Calculated properties

PET-MAD-S 1.6 (machine-learned potential) gives orthorhombic ZnLi2Cl2Br2 (Cmmm) a lowest ω_opt(Γ) (< 0 if imaginary) of 67.75 cm⁻¹.
PET-OMat-S (machine-learned potential) predicts that Co2NiGe2 (R3m) has a second-order elastic constant C44 of 43.70 GPa, a νH of 0.362, a speed of sound (longitudinal, polycrystalline) of 5.068 km s⁻¹, a speed of sound (shear waves, polycrystal) of 2.356 km s⁻¹ and an elastic-constant Debye temperature TD of 343.1 K.